Calculations on LiAg$_{3}$O$_{2}$ (R$\bar{3}$m) with DFT (PBE) yield a calculated band gap of 0.9 eV.
Calculations on delta-Al3Ni2 (P-3m1) with WC yield a calculated band gap of 0.0 eV.
With PBE0@PBE, we obtain for a two-dimensional structure of Si$_{3}$H (outermost H replaced by Br) a calculated band gap of 2.2 eV.
Calculations on the (110) facet of ordered Sc$_{0.5}$In$_{0.5}$N (P4/mmm) (4.6 Å thick film) with HSE06 hybrid DFT yield a calculated band gap of 0.6 eV.
With RPBE, we obtain for VTaO$_{4}$ (I4$_{1}$md) a calculated band gap of 0.0 eV.
With HSE06@PBE, we obtain for ordered Cs$_{0.5}$Rb$_{1.5}$PdBiAs (Amm2) a calculated band gap of 1.0 eV.
With DFT (PBE), we obtain for In$_{2}$GaAl$_{3}$N$_{6}$ (P31m) a calculated band gap of 1.4 eV.
With HSE06@PBE, we obtain for ordered Si$_{1.5}$Ge$_{0.5}$N$_{2}$O (P1) a calculated band gap of 5.9 eV.
With HSE06@PBE, we obtain for the (010) facet of BaSeS (Cc) (7.2 Å thick film) a calculated band gap of 2.1 eV.
Calculations on the (001) facet of rock salt HfC (Fm$\bar{3}$m) (20.9 Å thick film) with DFT-LDA yield a calculated band gap of 0.0 eV.
Calculations on ordered Ge$_{0.75}$Si$_{0.25}$ (P$\bar{4}$m2) with r2SCAN meta-GGA yield a calculated band gap of 0.6 eV.
Calculations on layered LiRhO$_{2}$ (R$\bar{3}$m) with HSE06 hybrid DFT yield a calculated band gap of 3.3 eV.